According to r2SCAN meta-GGA, a neutral Ir self-interstitial in IrIn<sub>2</sub> [Fm-3m, cubic] (24-atom simulation cell) has a mean density of states in a window of roughly ±0.4 eV centred on E<sub>F</sub> of 0.410 states/eV per atom.

According to GGA-PBEsol, an Al-for-Si substitution (7-fold site) in Pd<sub>2</sub>AuSi<sub>4</sub> [R-3m, rhombohedral] (1/28 substitution) has a mean density of states in a window of roughly ±0.4 eV centred on E<sub>F</sub> of 0.314 states/eV per atom.